{"compound": "amorphous Al2O3 with 7.2 OH per nm²", "system": "reaction Si2H6 → SiH2(SiH3)* + H* (with one of the surface's OH pulled off it and onto the Si, so that the unit has no bond to the surface), 1.11 nm² cell, gas at 10 Pa", "method": "transition-state theory on optB88-vdW//r2SCAN+rVV10", "remark": "r2SCAN+rVV10 missed its lab check on sticking probabilities; a lower path may exist; a product has no bond to the surface, and might desorb; includes a surface proton's move; one patch of a glass that a learned potential made; the product can fall back, so it assumes a further step that takes 1 s; the saddle may be that of another motion; the slab has a lower form; with estimated vibrations", "log10(r_net / s⁻¹) per site at 150 °C, competing reactions neglected": -9.6, "log10(r_net / s⁻¹) per site at 250 °C, competing reactions neglected": -9.8, "log10(r_net / s⁻¹) per site at 350 °C, competing reactions neglected": -10.4, "log10(r_net / s⁻¹) per site at 450 °C, competing reactions neglected": -10.8}
{"compound": "a-HfO2 (6.7 OH/nm²)", "system": "Si3H8 adsorbed, 1.19 nm² surface unit cell", "method": "ωB97M-V//r2SCAN+rVV10", "remark": "not checked against measurements; one patch of a glass that a learned potential made", "molecular ΔE_ads (negative for binding) [eV]": -0.88}
{"compound": "model SiOCH: methylated a-SiO2, 2.8 Si-CH3 nm⁻², 1.4 OH nm⁻²", "system": "reaction C3H9Si* + HNMe2 → C5H15NSi + H* (HNMe2 = dimethylamine) at a full inhibitor layer of (dimethylamino)trimethylsilane (bound by SiMe3(NMe2) + H* → SiC3H9* + C2H7N; 0.7 per nm²), at a gas pressure of 10 Pa, in a 1.45 nm² simulation cell", "method": "transition-state theory on HSE06-D3(BJ)//r2SCAN+rVV10", "remark": "r2SCAN+rVV10 missed its lab check on layers' densities and losses; one patch of a glass that a learned potential made; the slab may have a lower form", "k_B T² d ln k_des/dT for the gaseous product at 250 °C [eV]": 0.72, "log10 k_des (k_des in s⁻¹) for the gaseous product at 250 °C": 11.2}
{"compound": "pristine (100) surface of TiN", "system": "MoO2Br2 adsorbed on a full inhibitor layer of acetic acid (bound by AcOH → C2H3O2* + ½ H2; 5.6 per nm²), less one molecule per cell,, 1.78 nm² surface unit cell", "method": "r2SCAN+rVV10", "remark": "not checked against measurements", "molecular ΔE_ads (negative for binding) [eV]": -2.94}
{"compound": "bare tungsten(110)", "system": "reaction [C4H9S]* + Si2Cl6 → Cl* + [C4H9S]Si(SiCl3)Cl2 at a full inhibitor layer of butanethiol (bound by BuSH → C4H9S* + ½ H2; 6.1 per nm²), less one molecule per cell,, 1.48 nm² surface unit cell", "method": "optB88-vdW//r2SCAN+rVV10", "remark": "not checked against measurements; from a constrained structure, not a true saddle; the reference layer relaxed to a lower form; the top may be a constrained point on the way into the layer", "E_TS relative to the separated reactants [eV]": 1.14}
{"compound": "bare ruthenium(0001)", "system": "reaction C2H5S* → C2H5* + S* at a full inhibitor layer of diethyl sulfide (bound by Et2S → C2H5S* + C2H5*; 2.5 per nm²), 1.57 nm² surface unit cell", "method": "r2SCAN+rVV10", "d_TS(S–C) of the bond cleaved in the reaction [Å]": 2.19, "minimum possible magnitude of the transition state's imaginary frequency [1/cm]": 311, "ΔE_ZPE‡ [eV]": -0.07}
{"compound": "bare copper(111)", "system": "reaction AlH3(NMe3) → AlH2(NMe3)* + H* (AlH3(NMe3) = trihydrido(trimethylamine)aluminium) at a full inhibitor layer of butanethiol (bound by BuSH → C4H9S* + ½ H2; 6.1 per nm²), 1.48 nm² surface unit cell", "method": "r2SCAN+rVV10", "remark": "not checked against measurements; a surface atom is drawn up, over an unknown barrier; from a constrained structure, not a true saddle", "E_TS relative to the separated reactants [eV]": 3.20, "reaction barrier from the adsorbed state [eV]": 3.44}
{"compound": "β-Si3N4(0001) with 6.0 Si-H and 6.0 NH per nm²", "system": "reaction Ru(tmm)(CO)3 → Ru(tmm)(CO)2* + CO (Ru(tmm)(CO)3 = tricarbonyl(trimethylenemethane)ruthenium), 1.50 nm² cell", "method": "rev-vdW-DF2//r2SCAN+rVV10", "remark": "r2SCAN+rVV10 missed its lab check on barriers; from a constrained structure, not a true saddle", "reaction barrier from the adsorbed state [eV]": 1.59, "E_TS relative to the separated reactants [eV]": 1.12}
{"compound": "Si0.5Ge0.5(100)-(2×1), with one H on each dimer atom", "system": "reaction Si-H* + MoOCl4 → Si-(MoOCl4·H)*, 1.22 nm² cell", "method": "r2SCAN+rVV10", "remark": "one random arrangement of the alloy", "H–Mo separation at the saddle point for the bond that forms [Å]": 1.83, "O–Si separation at the saddle point for the bond that forms [Å]": 1.72, "d_TS(Si–H) of the bond cleaved in the reaction [Å]": 1.69, "minimum possible magnitude of the transition state's imaginary frequency [1/cm]": 43}